DFT results

Task: estimate the r2SCAN + Landauer transport result for the Ta-doped (10-11)[1-210] symmetric tilt grain boundary in hcp Ru (Ru-site substitution, solute areal density 7.6 nm⁻²) (remark: this method missed its lab check on pure metals' clean boundaries; may not be converged).
Answer: specific resistance added to the clean boundary's 0.428 fΩ m², specific resistance 0.712 fΩ m², mean electron reflection probability 53.7 % and Landauer conductance per area 0.7537 ×10¹⁵ S/m²